Simulation summary

Compound	Symmetry	Case	Functional	Bond length r(N–Be) at the defect centre (64-site cell, one-point Brillouin-zone sampling) [Å]	net integrated spin magnetization [μB]
zinc-blende GaAs	F-43m	Be on Ga's site next to N on As's site, charge -1, C3v symmetry	DFT-r2SCAN	1.776	0